Computed values

1. MoSiC2 in P63mc, +1% biaxial strain in the (0001) plane: MACE-MPA-0 (machine-learned potential) volume 11.8 Å³ per atom
2. ordered Ta0.5Nb0.5Sb in Cm: DFT (PBEsol) volume 20.7 Å³ per atom
3. Fe2Co2PdNi3 in Pmm2, +1.5% shear deformation between [100] and [010]: PET-OMat-S (machine-learned potential) energy relative to the unstrained cell 1.005 meV/atom, shear stress 1.860 GPa
4. Sc2GaN3 in I4/mmm, same cell size and shape as Sc2InN3: DFT (PBE) bulk modulus 126 GPa
5. Pt2NCl in P-4m2: DFT (PBEsol) lattice constant a 3.031 Å, lattice constant c 6.534 Å, density 12.16 g/cm³, mean distance to the nearest neighbour 2.122 Å
6. Ta2Si in I4/mcm: DFT (PBEsol) volume 15.8 Å³ per atom
7. TiScAl2O6 in R3: SevenNet-0 (machine-learned potential) elastic constant C44 81.66 GPa, Poisson's ratio (Hill average) 0.310, longitudinal speed of sound in a polycrystal 8.509 km/s, transverse speed of sound in a polycrystal 4.466 km/s, elastic Debye temperature 690.8 K
8. ordered W0.5Mo0.5O3 in Pmma: DFT (PBE) volume 14.4 Å³ per atom
9. BaCu in Pm-3m: r2SCAN+D4 (remark: doubtful: it includes the strain energy of another functional's geometry) formation energy 0.18 eV per atom
10. ordered Cd0.5Zn0.5O in P3m1, (0001) plane strained biaxially by -2.25%, remaining dimensions unchanged: DFT (PBE) energy relative to the unstrained cell 10.37 meV/atom, mean in-plane stress, positive in tension -5.316 GPa
11. CuRh2O4 in Fd-3m, under biaxial strain of -0.5% in the (001) plane: revPBE magnetic moment 0.00 μB per atom
12. PbSb2Te4 in R-3m, under biaxial strain of +4.5% in the (0001) plane: r2SCAN+rVV10 volume 34.5 Å³ per atom